Q: What does harmonic transition-state theory on r²SCAN+rVV10//rev-vdW-DF2 give for (CH3)2NNH2* dissociation to N(CH3)2* + NH2* on Rh(111) with 1.9 acac/nm² preadsorbed (1.57 nm² cell, acac: acetylacetonate) (remark: the same calculation in rev-vdW-DF2 missed its lab check on clean surfaces' barriers; the slab's lower magnetic state isn't used; may be too fast, as any rise to the separated fragments isn't counted)?
A: The log10 of the forward rate constant in s⁻¹ at 200 °C is 9.0, the log10 of the forward rate constant in s⁻¹ at 300 °C is 10.1 and the log10 of the forward rate constant in s⁻¹ at 400 °C is 10.9.

Q: What does harmonic transition-state theory on rev-vdW-DF2 give for AlI3* → AlI2* + I* on Cl-precovered Al/Ir-terminated IrAl(110) (7.8 Cl/nm²) (1.02 nm² cell) (remark: this method missed its lab check on clean surfaces' barriers; the layer rearranges into a higher form than its reference, and a lower one may exist; the barrier may be too high, as the path starts above the reactants' lowest state; the saddle is mainly another motion than the bond's breaking; may be too fast, as any rise to the separated fragments isn't counted)?
A: The log10 of the forward rate constant in s⁻¹ at 200 °C is 7.5, the log10 of the forward rate constant in s⁻¹ at 300 °C is 8.4 and the log10 of the forward rate constant in s⁻¹ at 400 °C is 9.0.

Task: estimate the harmonic transition-state theory on optB88-vdW//rev-vdW-DF2 result for the reaction of adsorbed NH3 with adsorbed F to form adsorbed NH2 and adsorbed HF on the Al-terminated (10-11) facet of Ni2Al3 (remark: the same calculation in rev-vdW-DF2 missed its lab check on barriers; a lower minimum lies just before the saddle).
Answer: log10 of the forward rate constant in s⁻¹ at 200 °C, per site at unit coverages -3.5, log10 of the forward rate constant in s⁻¹ at 300 °C, per site at unit coverages -0.8 and log10 of the forward rate constant in s⁻¹ at 400 °C, per site at unit coverages 1.1

Task: estimate the harmonic transition-state theory on RPBE//rev-vdW-DF2 result for MoO2F2(ads) → MoO2F(ads) + F(ads) on Mo(110) at an Al precoverage of 14.3 nm⁻² (1.12 nm² cell) (remark: an adsorbed state may be short-lived; it may split as it lands; may be too fast, as any rise to the separated fragments isn't counted).
Answer: log10 of the forward rate constant in s⁻¹ at 200 °C 12.6, log10 of the forward rate constant in s⁻¹ at 300 °C 12.6 and log10 of the forward rate constant in s⁻¹ at 400 °C 12.6

Task: estimate the harmonic transition-state theory on RPBE//rev-vdW-DF2 result for the reaction SiF2N(CH3)2* → N(CH3)2* + SiF2* on Co/Si-terminated CoSi2(110) (remark: the saddle has no imaginary mode on a rigid slab).
Answer: log10 of the forward rate constant in s⁻¹ at 200 °C 6.3, log10 of the forward rate constant in s⁻¹ at 300 °C 7.5, log10 of the forward rate constant in s⁻¹ at 400 °C 8.4 and log10(k_rev/s⁻¹) at 300 °C, per site at unit coverages 8.1

Q: What does harmonic transition-state theory on optB88-vdW//rev-vdW-DF2 give for the reaction Ru(Me-amd)(CO)* → Ru(Me-amd)* + CO* on Al/Ru-terminated RuAl(110) (Me-amd: N,N'-dimethylacetamidinate) (remark: the same calculation in rev-vdW-DF2 missed its lab check on barriers)?
A: The log10 of the forward rate constant in s⁻¹ at 200 °C is 8.0, the log10 of the forward rate constant in s⁻¹ at 300 °C is 8.9, the log10 of the forward rate constant in s⁻¹ at 400 °C is 9.6 and the log10(k_rev/s⁻¹) at 300 °C, per site at unit coverages is 4.5.

Q: What does harmonic transition-state theory on optB88-vdW//rev-vdW-DF2 give for the reaction CoCp2* → Co(Cp)* + (Cp)* on Co/Si-terminated CoSi(100) precovered with 6.4 Cl per nm² (1.56 nm² cell) (remark: the same calculation in rev-vdW-DF2 missed its lab check on clean surfaces' barriers; includes a transfer of charge that depends on the cell, and is probably overstated; DFT didn't follow the whole path; may be too fast, as any rise to the separated fragments isn't counted)?
A: The log10 of the forward rate constant in s⁻¹ at 200 °C is -11.1, the log10 of the forward rate constant in s⁻¹ at 300 °C is -6.9 and the log10 of the forward rate constant in s⁻¹ at 400 °C is -4.0.

Q: What does harmonic transition-state theory on RPBE//rev-vdW-DF2 give for the H-transfer step from adsorbed CH3NC(CH3)O to the Cu(111) surface, CH3NC(CH3)O* → CH3C(O)NCH2* + H*?
A: The log10 of the forward rate constant in s⁻¹ at 200 °C is -3.5, the log10 of the forward rate constant in s⁻¹ at 300 °C is -0.7, the log10 of the forward rate constant in s⁻¹ at 400 °C is 1.3 and the log10(k_rev/s⁻¹) at 300 °C, per site at unit coverages is 7.9.

Q: What does harmonic transition-state theory on RPBE//rev-vdW-DF2 give for the reaction Al(CH3CH(CH2)CH3)3I* + ZrI3* → Al(CH3CH(CH2)CH3)2I* + Zr(CH3CH(CH2)CH3)I3* on Al-terminated D023-ZrAl3(110) (remark: an adsorbate has partly split)?
A: The log10 of the forward rate constant in s⁻¹ at 200 °C, per site at unit coverages is -7.1, the log10 of the forward rate constant in s⁻¹ at 300 °C, per site at unit coverages is -3.9 and the log10 of the forward rate constant in s⁻¹ at 400 °C, per site at unit coverages is -1.7.

Task: estimate the harmonic transition-state theory on RPBE//rev-vdW-DF2 result for the reaction SiClF3* → SiF3* + Cl* on Ni/Si-terminated NiSi(010) (axes b < a < c) (remark: the reactant is unbound in this method, so this means little).
Answer: log10 of the forward rate constant in s⁻¹ at 200 °C 4.5, log10 of the forward rate constant in s⁻¹ at 300 °C 5.8 and log10 of the forward rate constant in s⁻¹ at 400 °C 6.7

Q: What does harmonic transition-state theory on rev-vdW-DF2 give for AlMe2Cp(a) → AlMeCp(a) + CH3(a) over Al/Ni-terminated NiAl (110) (remark: this method missed its lab check on barriers; an adsorbate's ring lies on the surface, and has nearly left its metal)?
A: The log10 of the forward rate constant in s⁻¹ at 200 °C is 9.0, the log10 of the forward rate constant in s⁻¹ at 300 °C is 9.8 and the log10 of the forward rate constant in s⁻¹ at 400 °C is 10.3.

Q: What does harmonic transition-state theory on r²SCAN+rVV10//rev-vdW-DF2 give for the reaction Cu(P(CH3)3)(Cp)* → Cu(Cp)* + P(CH3)3* on Al/Cu-terminated θ-CuAl2(101) (remark: the same calculation in rev-vdW-DF2 missed its lab check on barriers; a bond is so stretched that an adsorbate may be little more than its pieces)?
A: The log10 of the forward rate constant in s⁻¹ at 200 °C is 6.0, the log10 of the forward rate constant in s⁻¹ at 300 °C is 7.2 and the log10 of the forward rate constant in s⁻¹ at 400 °C is 8.0.

Q: What does harmonic transition-state theory on RPBE//rev-vdW-DF2 give for the reaction Ir(MeCp)(chd)* → Ir(cyclo[CH2CHCHCHCHCH])(MeCp)* + H* on Ir(111) precovered with 5.6 CO per nm² (1.61 nm² cell, chd: 1,3-cyclohexadiene) (remark: includes a transfer of charge that depends on the cell, and is probably overstated; may be too fast, as any rise to the separated fragments isn't counted; the reactant is unbound in this method, so this means little)?
A: The log10 of the forward rate constant in s⁻¹ at 200 °C is 13.0, the log10 of the forward rate constant in s⁻¹ at 300 °C is 12.9 and the log10 of the forward rate constant in s⁻¹ at 400 °C is 12.8.

Q: What does harmonic transition-state theory on RPBE//rev-vdW-DF2 give for the reaction Ru(dmpd)2* → Ru(CH3C(CH)CHC(CH2)CH3)(dmpd)* + H* on Ru(10-15) precovered with 5.9 O per nm² (1.69 nm² cell, dmpd: 2,4-dimethylpentadienyl) (remark: the layer rearranges into a higher form than its reference, and a lower one may exist; the search may have missed a lower arrangement of the layer; may be too fast, as any rise to the separated fragments isn't counted; the reactant is unbound in this method, so this means little)?
A: The log10 of the forward rate constant in s⁻¹ at 200 °C is 8.4, the log10 of the forward rate constant in s⁻¹ at 300 °C is 9.3 and the log10 of the forward rate constant in s⁻¹ at 400 °C is 9.9.

Q: What does harmonic transition-state theory on optB88-vdW//rev-vdW-DF2 give for SiH2I2(ads) → SiH2I(ads) + I(ads) on C54 TiSi2(111) (Si termination, N(CH3)2 precoverage 3.7 nm⁻²) (1.36 nm² cell) (remark: the same calculation in rev-vdW-DF2 missed its lab check on clean surfaces' barriers; it may split as it lands; the layer rearranges into a higher form than its reference, and a lower one may exist)?
A: The log10 of the forward rate constant in s⁻¹ at 200 °C is 5.5, the log10 of the forward rate constant in s⁻¹ at 300 °C is 6.7 and the log10 of the forward rate constant in s⁻¹ at 400 °C is 7.6.

Q: What does harmonic transition-state theory on optB88-vdW//rev-vdW-DF2 give for the surface reaction NH2(ads) + O(ads) → NH(ads) + OH(ads) on Hf/N-terminated HfN(100) (remark: the same calculation in rev-vdW-DF2 missed its lab check on barriers)?
A: The log10 of the forward rate constant in s⁻¹ at 200 °C, per site at unit coverages is 8.9, the log10 of the forward rate constant in s⁻¹ at 300 °C, per site at unit coverages is 9.6, the log10 of the forward rate constant in s⁻¹ at 400 °C, per site at unit coverages is 10.1 and the log10(k_rev/s⁻¹) at 300 °C, per site at unit coverages is 11.6.